Calculated properties

According to HSE06+D3(BJ), S replacing O near the interface of amorphous Al2O3 on a single MoS2 layer (6.6 Å from interface 1 in a-Al2O3, coordinated by 3 Al) (remark: one site in one model; this method missed its lab check) has a Fermi-contact term A_iso for S-33, atom of highest spin density, q = +1 of 71.3 MHz.